First-principles data

monoclinic LaPt8As2 (#12) | r2SCAN meta-GGA | volume: 17 Å³/atom
orthorhombic ScPdZn (#62) | r2SCAN meta-GGA | density: 7.05 g/cm³ | energy above competing phases: 16 meV/atom | cohesive energy: 3.92 eV/atom | states at Fermi level: 0.41 per eV per atom
RbNaCd3O4 (Cm) | r2SCAN meta-GGA | shear modulus: 19 GPa | Young's modulus: 51 GPa
Sc2SbO (Pmmn), (001) surface | r2SCAN meta-GGA | surface energy: 0.7 J/m2